GaN, substitutional B on the Ga site neighboring substitutional Al on the Ga site, charge +1, Cs symmetry, local vibrational mode: the 9th highest of 10 found about its light atoms, in a phonon gap | r2SCAN (remark: further local modes may be missing) | mode kinetic energy fraction on the defect Al 0.47 | modal KE fraction (nearby Ga, higher value of 2) 0.08 | fraction of the mode's kinetic energy on an N atom 1.88 Å from the defect's Al (larger fraction of 2 such atoms) 0.08 | fraction of the mode's kinetic energy on an N atom 1.88 Å from the defect's Al (smaller fraction of 2 such atoms) 0.07 | modal KE fraction (nearby Ga, lower value of 2) 0.07 | tilt of the defect Al atom's oscillation direction away from the c-axis 89 °